Computed values

When a surface O atom (bonded to Si, and to Hf of the adsorbate; 0.1 Å above the adsorbate-free surface's top heavy atom) beside reacted HfCp2Me2 (split into C11H13Hf (on O) and CH3 (on Si)) on dried amorphous SiO2, with strained, exposed Si and 1.4 free OH per nm² (coverage 0.69 per nm²) is calculated with r2SCAN+rVV10 (remark: one small patch, and a learned potential made the glass; the surface is metastable, as it has a lower form; other products may be lower), the O-Si bond distance is 1.59 Å and the O–Hf bond length to the adsorbate is 1.96 Å.